{"formula": "Si: silicon with 2 Si and 1 Sn added, structure 649fc3", "xc": "PBEsol", "energy relative to the initial configuration [eV]": -0.76}